DFT results

Calculations on Sr3Ga4O9 (P-1) with r²SCAN shifted to the HSE06 gap yield a refractive index at 589 nm (at 37° from c) of 1.75, a refractive index at 589 nm (at 51° from b) of 1.76 and a refractive index at 589 nm (at 35° from a) of 1.77. With r²SCAN+U shifted to the HSE06 gap, we obtain for Ag2Mn3(P2O7)2 (P-1) a refractive index at 589 nm (at 21° from c) of 1.75, a refractive index at 589 nm (at 17° from b) of 1.76 and a refractive index at 589 nm (at 27° from a) of 1.78. With r²SCAN+rVV10 shifted to the HSE06 gap, we obtain for ZnCN3H6I3 (P1) a refractive index at 589 nm (at 37° from a) of 1.86, a refractive index at 589 nm (at 20° from b) of 1.94 and a refractive index at 589 nm (at 44° from c) of 1.96. Calculations on Cs2PdBrCl5 (I4mm) with r²SCAN+rVV10 shifted to the HSE06 gap yield a refractive index at 589 nm (across c) of 2.22 and a refractive index at 589 nm (along c) of 2.36. Calculations on TlBi(SeO4)2 (R-3) with r²SCAN shifted to the HSE06 gap with spin–orbit coupling yield a refractive index at 589 nm (across c) of 2.00 and a refractive index at 589 nm (along c) of 2.02. With r²SCAN shifted to the HSE06 gap, we obtain for Sm3IrO7 (Pm) a refractive index at 589 nm (nearly perpendicular to the ab plane) of 2.30, a refractive index at 589 nm (at 7° from a) of 2.46 and a refractive index at 589 nm (along b) of 2.54. Calculations on CuInP2Se6 (CIPSe) (P-31c) with r²SCAN+rVV10 shifted to the HSE06 gap yield a refractive index at 589 nm (across c) of 3.64 and a refractive index at 589 nm (along c) of 2.89. Calculations on Fe(BF4)3 (P6_3/m) with r²SCAN+U+rVV10 shifted to the HSE06 gap yield a refractive index at 589 nm (across c) of 1.46 and a refractive index at 589 nm (along c) of 1.49. With r²SCAN+rVV10 shifted to the HSE06 gap, we obtain for Cs5I4Cl (Immm) a refractive index at 589 nm (along a) of 1.71, a refractive index at 589 nm (along b) of 1.71 and a refractive index at 589 nm (along c) of 1.72. Calculations on SbB2O4F (P3_2) with r²SCAN shifted to the HSE06 gap yield a refractive index at 589 nm (across c) of 1.87 and a refractive index at 589 nm (along c) of 1.92. Calculations on C2H5Cu2N5O5S (P2_1/c) with r²SCAN+rVV10 shifted to the HSE06 gap yield a refractive index at 589 nm (at 54° from a) of 1.69, a refractive index at 589 nm (along b) of 1.95 and a refractive index at 589 nm (at 20° from c) of 1.95. Calculations on BaAcAgS3 (Cmcm) with r²SCAN+rVV10 shifted to the HSE06 gap yield a refractive index at 589 nm (along a) of 2.51, a refractive index at 589 nm (along b) of 2.44 and a refractive index at 589 nm (along c) of 2.45. Calculations on (NO2)RuF6 (Cmmm) with r²SCAN+rVV10 shifted to the HSE06 gap yield a refractive index at 589 nm (along a) of 1.93, a refractive index at 589 nm (along b) of 1.66 and a refractive index at 589 nm (along c) of 1.69. Calculations on Tl5At2F3 (C2/m) with r²SCAN+rVV10 shifted to the HSE06 gap yield a refractive index at 589 nm (at 37° from c) of 2.65, a refractive index at 589 nm (along b) of 2.76 and a refractive index at 589 nm (at 42° from a) of 2.83. Calculations on FeAu3O6 (C2/m) with r²SCAN+U shifted to the HSE06 gap yield a refractive index at 589 nm (at 44° from a) of 2.36, a refractive index at 589 nm (along b) of 2.94 and a refractive index at 589 nm (at 45° from c) of 2.94. With r²SCAN shifted to the HSE06 gap, we obtain for Bi2PdO5 (Pnma) a refractive index at 589 nm (along a) of 2.83, a refractive index at 589 nm (along b) of 2.33 and a refractive index at 589 nm (along c) of 2.79. Calculations on LaInS3 (Pnma) with r²SCAN shifted to the HSE06 gap yield a refractive index at 589 nm (along a) of 3.06, a refractive index at 589 nm (along b) of 3.05 and a refractive index at 589 nm (along c) of 3.01. Calculations on C34H24Cl2O6 (P-1) with r²SCAN+rVV10 shifted to the HSE06 gap yield a refractive index at 589 nm (at 45° from a) of 1.59, a refractive index at 589 nm (at 33° from c) of 2.01 and a refractive index at 589 nm (at 46° from a) of 2.23. Calculations on α-MnC2O4·2H2O with r²SCAN+U+rVV10 shifted to the HSE06 gap yield a refractive index at 589 nm (at 4° from a) of 1.50, a refractive index at 589 nm (nearly perpendicular to the ab plane) of 1.62 and a refractive index at 589 nm (along b) of 1.78. With r²SCAN+rVV10 shifted to the HSE06 gap, we obtain for C10H11BrO2 (P2_1) a refractive index at 589 nm (along b) of 1.65, a refractive index at 589 nm (at 24° from a) of 1.74 and a refractive index at 589 nm (at 27° from c) of 1.93. Calculations on SrIrIO6 (P312) with r²SCAN shifted to the HSE06 gap with spin–orbit coupling yield a refractive index at 589 nm (across c) of 3.31 and a refractive index at 589 nm (along c) of 1.99. Calculations on W2O2(PO4)(P2O7) (P-1) with r²SCAN+U shifted to the HSE06 gap yield a refractive index at 589 nm (at 14° from a) of 1.84, a refractive index at 589 nm (at 16° from c) of 1.90 and a refractive index at 589 nm (nearly perpendicular to the ac plane) of 1.95. Calculations on NaGa2VO6 (C2/c) with r²SCAN shifted to the HSE06 gap yield a refractive index at 589 nm (along b) of 1.88, a refractive index at 589 nm (at 56° from c) of 1.88 and a refractive index at 589 nm (at 31° from a) of 1.91. With r²SCAN shifted to the HSE06 gap, we obtain for SnOF2 (P21) a refractive index at 589 nm (at 30° from c) of 1.71, a refractive index at 589 nm (at 19° from a) of 1.77 and a refractive index at 589 nm (along b) of 1.77.